Calculated properties

With transition-state theory on ωB97M-V//r²SCAN+rVV10 (no better than guessing on published processes), we obtain for the initial uptake of Si2Cl6 after the inhibitor (dimethylamino)trimethylsilane (100 Pa; a layer with a one-molecule gap in each cell wherever it stays, which leaves SiOCH with none) on Si(100)-(2×1), with one H on each dimer atom versus methylated amorphous SiO2 (a model of SiOCH), with 2.8 Si-CH3 and 1.4 OH per nm² (precursor supplied at 10 Pa) (remark: r2SCAN+rVV10 missed its lab check on sticking probabilities; first steps on ideal surfaces, not a film's selectivity; one patch of a glass that a learned potential made; the limits are for a further step that takes 1 s or no time; the slab may have a lower form; this approach missed its lab check on selectivity) a lower limit of log10 of the uptake rate on H-terminated Si over that on SiOCH (250 °C) of -9.9, a lower limit of log10 of the uptake rate on H-terminated Si over that on SiOCH (400 °C) of -7.4, a lower limit of log10 of the uptake rate on H-terminated Si over that on SiOCH (550 °C) of -5.8, a upper limit of log10 of the uptake rate on H-terminated Si over that on SiOCH (250 °C) of -6.5, a upper limit of log10 of the uptake rate on H-terminated Si over that on SiOCH (400 °C) of -4.8 and a upper limit of log10 of the uptake rate on H-terminated Si over that on SiOCH (550 °C) of -3.7.

Calculations on gaseous WOF4(NHMe2) (name: (dimethylamine)tetrafluorooxotungsten) with ωB97M-V//ωB97X-D3(BJ) yield a W 5d share of the extra electron's orbital in the relaxed anion of 71 %, a F 2p share of the extra electron's orbital in the relaxed anion of 22 %, a share of the extra electron's orbital in the relaxed anion that lies outside the free atoms' occupied shells of 6 % and a root-mean-square radius of the extra electron's orbital in the relaxed anion of 1.3 Å.

Calculations on the aqueous cleavage of the Hf-N bond of Hf(NH2)3-NHHf(NH2)3 (a cluster model of a nitrogen-rich nitride of Hf) by F⁻ (3 further explicit waters, etchant at 1 mol/L, a path on which the metal first binds the new group) with ωB97M-V/SMD//B3LYP-D4 (remark: this method missed its lab check; includes the metal's uptake of water; the metal may hold too few waters; forms with a further bridge, which can be much lower, were left out) yield an electronic energy of the reactant complex relative to the separated reactants of -382.2 kJ/mol, an electronic energy of the first transition state relative to the separated reactants (Hf-F forms) of -363.9 kJ/mol, an electronic energy of the intermediate relative to the separated reactants (with the bond whole and a new group other than water on the metal) of -428.4 kJ/mol, an electronic energy of the second transition state relative to the separated reactants (Hf-N breaks) of -383.8 kJ/mol and an electronic energy of the product complex relative to the separated reactants of -402.0 kJ/mol.

With RPBE on rescaled rev-vdW-DF2 geometries, we obtain for Sn in place of one Ir atom 2.3 Å below the Al/Ir-terminated IrAl(110) surface (remark: the same calculation in rev-vdW-DF2 missed its lab check on pure metals) a substitution energy (Sn taken from solid α-Sn, Ir returned to solid Ir) of 2.92 eV and a segregation energy (from the like site 4.4 Å deep, negative if this site is favored) of -1.08 eV.

Calculations on the reaction Mo(CH3C(CH2)(CH3)N)((CH3)3CN)* → Mo((CH3)3CN)* + CH3C(CH2)(CH3)N* on Mo/N-terminated β-Mo2N(001) with RPBE//rev-vdW-DF2 (remark: this method puts whole depositions too far uphill; the program warned about an electronic state) yield a reaction energy (each species adsorbed separately) of 1.27 eV.

Calculations on Pt replacing Ru at the coherent twin interface with (111) twin plane in Ru (ruthenium) [Fm-3m, #225] with DFT-r2SCAN (remark: not checked against measurements; the reference site may not be converged) yield a segregation energy (on the site nearest the fault plane, negative if bound) of 0.309 eV and a segregation energy (on the lowest site near the fault, negative if bound) of -0.030 eV.

Calculations on a substitutional Sb atom in the top layer of Mo(110) with rev-vdW-DF2 (remark: this method missed its lab check on pure metals) yield a substitution energy (Sb taken from gaseous SbH3 minus 3/2 H2, Mo returned to solid Mo) of -3.34 eV and a segregation energy (from the like site 4.4 Å deep, negative if this site is favored) of -2.68 eV.

With RPBE//rev-vdW-DF2, we obtain for the reaction CH3N(CH3)CHCN(CH3)CH3* + O* → CH3N(CH2)CHCN(CH3)CH3* + OH* on Co(0001) an activation barrier from the separately adsorbed reactants of 1.45 eV.

With r²SCAN-D4//ωB97X-D3(BJ), we obtain for gaseous V(NMe2)4⁻ (triplet, anion of: tetrakis(dimethylamido)vanadium) (remark: the singlet is spin-contaminated, so the true gap is probably about twice this) an electronic energy of the singlet relative to the triplet of 0.52 eV.

Calculations on the Σ9 (114)[1-10] symmetric tilt grain boundary in bcc V with r²SCAN + Landauer transport (remark: this method missed its lab check; may be that of a magnetically ordered state, which other functionals don't give; may not be converged; its magnetic state is unsure) yield a specific resistance of 1.74 fΩ m² and a Landauer conductance per area of 0.3911 ×10¹⁵ S/m².

Calculations on the reaction Hf(NMe2)4 → Hf(NMe2)3* + NMe2* (dissociative adsorption) on bare Ir(111) surface (surface supercell of 1.02 nm²) with rev-vdW-DF2//r²SCAN+rVV10 (remark: not checked against measurements) yield an adsorption energy before reaction (negative if bound) of -3.38 eV, a reaction energy (from the separated reactants to the product) of -2.81 eV and a reaction energy (from the separated reactants to the product, at the best site found) of -3.11 eV.

With HISS, we obtain for a Ga dangling bond (backed by three N) near the interface of Si3N4 on the polar faces of GaN (0.6 Å into the GaN from interface 1, the Ga face, (0001), of GaN against Si3N4) (remark: one site in one model; a metastable level in HSE06; the same calculation in HSE06 failed its lab check on Si and SiC) a transition level above valence band of GaN (+1/0) of 3.12 eV.

Calculations on the aqueous cleavage of the Si-O bond of Si(OSiH3)(OH)2-OSiH3 (a cluster model of SiO2) by water (helped by NH4⁺) (3 further explicit waters, etchant at 1 mol/L, associative path) with ωB97M-V/SMD//B3LYP-D4 (remark: this method missed its lab check) yield a Gibbs energy of the reactant complex relative to the separated reactants (25 °C) of 19.2 kJ/mol, a Gibbs energy of the first intermediate relative to the separated reactants (adduct, 25 °C) of 65.1 kJ/mol, a Gibbs energy of the second transition state relative to the separated reactants (H transfer, 25 °C) of 92.7 kJ/mol, a Gibbs energy of the second intermediate relative to the separated reactants (adduct, 25 °C) of 91.1 kJ/mol, a Gibbs energy of the third intermediate relative to the separated reactants (adduct, 25 °C) of 75.1 kJ/mol and a Gibbs energy of the fourth transition state relative to the separated reactants (Si-O breaks, 25 °C) of 78.0 kJ/mol.

Calculations on the aqueous conversion of [La(HO2)3(H2O)3] (roughly tricapped trigonal prismatic, singlet, ligand bound by 3 O and 3 OH, protonated at coordinated O ×3) to [La(HO2)3(H2O)3] (dodecahedral, singlet, ligand bound by 3 O and 2 OH, protonated at O and coordinated O ×2) (ligand, in any protonation state: peroxide) with r²SCAN-D4/SMD//B3LYP-D4 with no outer waters (remark: not checked against measurements) yield a standard Gibbs energy change at 25 °C of 18.7 kJ/mol.

With HISS, we obtain for interstitial O near the a-HfO2/a-InGaZnO4 interface (1.8 Å into the amorphous HfO2 from interface 1, bonded to 3 Hf at charge +2, bonded to 1 Ga + 2 Hf + 1 In at charge -2) (remark: one site in one model; a metastable level in HSE06; the defect moves or rebonds away from this site; the same calculation in HSE06 missed its lab check) a transition level above valence band of amorphous InGaZnO4 (+1/0) of 1.83 eV.

With LAK, we obtain for HfSb2 (hafnium diantimonide) [P4/nmm, #129] (crystal structure from r2SCAN) a ballistic conductance per area (across the (001) plane) of 0.198 ×10¹⁵ S/m², a ballistic conductance per area (across the (100) plane) of 0.478 ×10¹⁵ S/m², a ballistic conductance per area (across the (110) plane) of 0.433 ×10¹⁵ S/m², a ballistic conductance per area (across the (101) plane) of 0.441 ×10¹⁵ S/m² and a ballistic conductance per area (across the (111) plane) of 0.419 ×10¹⁵ S/m².